Q: What does r²SCAN+rVV10 give for Cs2NbI4F2 (I4/mmm)?
A: The Cs-site V_zz is -1.58 ×10²¹ V/m², the (V_xx − V_yy)/V_zz at the Cs site is 0.00, the abs(C_Q) for Cs is 0.131 MHz, the highest NQR transition frequency for Cs is 0.028 MHz, the Nb-site V_zz is -12.3 ×10²¹ V/m² and the (V_xx − V_yy)/V_zz at the Nb site is 0.00.

Task: estimate the r²SCAN+rVV10 result for Pd3Te8 (R-3).
Answer: average volume per atom 25 Å³/atom